Task: estimate the hybrid DFT (HSE06) result for Be on Si's site next to Ti on Si's site in 4H-SiC (P63mc) (in its lowest form at each charge) (remark: not checked against measurements).
Answer: change in formation energy at a hydrostatic volume change of -1.5% (charge -2, Fermi level at the valence band top) 93 meV, change in formation energy at a hydrostatic volume change of +1.5% (charge -2, Fermi level at the valence band top) -95 meV, change in formation energy at -2% biaxial strain in the (001) plane (charge -2, Fermi level at the valence band top) 162 meV, change in formation energy at +2% biaxial strain in the (001) plane (charge -2, Fermi level at the valence band top) -587 meV, change in formation energy at -1% strain under uniaxial stress along [100] in the most favourable orientation (charge -2, Fermi level at the valence band top) -74 meV and change in formation energy at +1% strain under uniaxial stress along [100] in the most favourable orientation (charge -2, Fermi level at the valence band top) -161 meV